Within DFT-r2SCAN, HfZrMg4 (space group Immm) is found to have a heat of formation of 0.13 eV atom⁻¹.

Within DFT (LDA), InGaAlTe3 (space group Cm) (+2.4% biaxial strain in the (001) plane) is found to have a theoretical bandgap of 1.06 eV.

triclinic AlS2 (space group P-1, #2) (fixed GaS2 cell) was studied in rev-vdW-DF2, where its theoretical bandgap equals 1.51 eV.

triclinic C6H10N4O (space group P-1, #2) (under 0.5 GPa pressure) was studied in HSE06+D3, where its theoretical lowest direct band-gap energy E_dir equals 5.164 eV.